Calculated properties

Crystal & Space group & Theory & Result \\
\hline
Ag$_{2}$CO$_{3}$ (silver(I) carbonate) & C2/c & r²SCAN+rVV10 & splitting of the top two valence bands 0.84 eV \\
Cs2MnNp2S6 & C2/m & HSE06 & computed band gap E$_{g}$ 2.2 eV \\
TlPbYCl6 & P-31c & r²SCAN+rVV10 & shortest Y–Cl distance 2.64 Å; shortest Pb–Cl distance 2.89 Å; shortest Tl–Cl distance 3.16 Å \\
Heusler ScPd$_{2}$Sn & - & r2SCAN & number of 5p electrons per tin atom in filled states 3.1; occupied Sn 5p band center relative to the Fermi level -3.43 eV \\